First-principles data

At the r2SCAN+rVV10 level, a free-standing (100) slab of antipolar orthorhombic (Pbca) Hf₀.₅Zr₀.₅O₂ with 6 cation layers (indexed on a 10.0 × 5.2 × 5.1 Å cell, Hf and Zr in alternate planes, with 3 H2O taken up on each face per 27 Å² cell) (remark: not checked against measurements; some molecules are loosely bound and turn easily; sensitive to the arrangement of H; the k-mesh can miss a band edge) shows an ionisation energy (mean of both faces) of 6.49 eV and an electron affinity (mean of both faces) of 1.90 eV. At the one-shot HSE06 on r2SCAN+rVV10 orbitals and geometries level, a freestanding HfO₂ membrane with (112) faces and 8 cation layers, derived from the tetragonal P42/nmc polymorph (indexed on a 3.6 × 3.6 × 5.2 Å cell, with 1 NH3 taken up on each face per 36 Å² cell) (remark: not checked against measurements; it may have no barrier to the lower form; sensitive to the arrangement of H; only metastable; the k-mesh can miss a band edge) shows an ionisation energy (face with the higher vacuum level) of 6.73 eV, an ionisation energy (face with the lower vacuum level) of 6.65 eV, an electron affinity (face with the higher vacuum level) of 1.75 eV and an electron affinity (face with the lower vacuum level) of 1.67 eV. At the HSE06 on r2SCAN+rVV10 geometries level, an unsupported 8-cation-layer (101) slab cleaved from ferroelectric o-ZrO₂ (Pca21) (polar axis c, with 3 × (O replaced by NH) on each face per 37 Å² cell) (remark: this method missed its lab check; it may have no barrier to the lower form; sensitive to the arrangement of H; only metastable; the k-mesh can miss a band edge) shows an ionisation energy (from the bulk band edge, polarization's positive face) of 5.71 eV and an ionisation energy (from the bulk band edge, polarization's negative face) of 7.39 eV.